| Crystal | Case | Theory | Remark | Intensity-weighted centroid of the harmonic frequencies [cm^-1] |
|---|---|---|---|---|
| hydroxyl-terminated α-Al2O3(0001) (15.3 μ-OH/nm²) | band of the O-H stretch of OH bonded to two Al (the higher in wavenumber of 2 such; 2 modes per cell) at the reacting site before the step O-H* + SiH2Cl2 → O-SiH2Cl* + HCl, supercell cross-section 1.4 nm² | PBEsol | such values missed their lab check in r2SCAN+rVV10 | 3757 |